GaN in P-6m2 by PBEsol -> density of states within about 0.2 eV of the Fermi level 0.277 states/eV per atom, mean Fermi velocity 5.010 10⁵ m/s, energy relative to the wurtzite structure 831.0 meV/atom
InAl2BN4 in P3m1 by LDA -> density of states within about 0.2 eV of the Fermi level 0.145 states/eV per atom